First-principles data

Er2BiO2 (space group I4/mmm), keeping the La2BiO2 lattice; DFT-PBEsol; density of states N(E) averaged over approximately EF ± 0.2 eV: 2.738 states/eV per atom; DOS spin polarization near EF: -91.76 %; largest atomic spin magnetic moment: 2.676 μ_B
IrPtCu2Al4 (space group P3m1); SOGGA; density of states N(E) averaged over approximately EF ± 0.2 eV: 0.291 states/eV per atom
SnTe2 (tin ditelluride) (space group P63/mmc), keeping the TiTe2 lattice; DFT (LDA); density of states N(E) averaged over approximately EF ± 0.2 eV: 0.741 states/eV per atom
Sr2Mg2PdPtSi4 (space group C222), +0.75% (100) biaxial strain; r2SCAN+SOC; density of states N(E) averaged over approximately EF ± 0.2 eV: 0.307 states/eV per atom; strain energy per atom: 1.184 meV/atom; average in-plane normal stress (+ tensile, − compressive): 1.291 GPa
Hf4AuZn (space group Cmmm); AM05; density of states N(E) averaged over approximately EF ± 0.2 eV: 0.561 states/eV per atom
NbReS3Se (space group P3m1); HSE06+D3(BJ); density of states N(E) averaged over approximately EF ± 0.2 eV: 0.510 states/eV per atom
TiPd2 (space group I4/mmm), +3% strain along [100], no Poisson relaxation; DFT (LDA); density of states N(E) averaged over approximately EF ± 0.2 eV: 0.674 states/eV per atom; avg. Fermi velocity vF: 3.268 10⁵ m/s; strain energy per atom: 6.509 meV/atom; uniaxial stress (tension positive): 5.073 GPa
Pt3Cd (space group Pm-3m); DFT-HSE06; density of states N(E) averaged over approximately EF ± 0.2 eV: 0.776 states/eV per atom